Formula  Space group  System  Theory  Remark  Result
YPd4P2  C2/m  Ni substituting for Pd (site 2 of 2), 1 in 16  r2SCAN  -  N(E) within ~0.4 eV of E_F 0.379 states/eV per atom
CaPtAl4  P21/m  Pb substituting for Al (4-fold site), 1 in 16  r2SCAN  -  lattice constant a 4.239 Å; b 6.888 Å; unit-cell edge length c 8.189 Å; avg. dopant–NN distance (4 neighbors) 2.801 Å; ΔV_atom/V_atom 2.828 %
GeSiC3  Cm  Sn substituting for C (site 6 of 6), 1 in 18  r2SCAN  -  substitution energy E_sub 0.55 eV
In2Al4N3P3  P3m1  Fe_Al (site 4 of 4), 1 in 12  r2SCAN+rVV10  doubtful: it includes the strain energy of another functional's geometry  substitution energy E_sub 1.85 eV
ErIr2Si2  I4/mmm  Rh_Ir, 10% Rh  PBEsol  doubtful: the cells may be in different spin or electronic states, so their differences needn't come from the stated change  N(E) within ~0.4 eV of E_F 1.084 states/eV per atom; spin polarization near the Fermi level -71.54 %; M_tot per cell 12.73 μ_B; maximum site-projected spin moment 2.566 μ_B
ScCoBN  P4/nmm  -  r2SCAN+SOC  -  N(E) within ~0.4 eV of E_F 0.334 states/eV per atom
PtNi2Al3  P-3m1  (10-10) slab, 3.6 Å film  HISS  -  theoretical band gap 0.00 eV
MoCo5Pt6  Immm  (0 0 1) slab, 17.0 Å film  PBEsol  -  vacuum work function 5.18 eV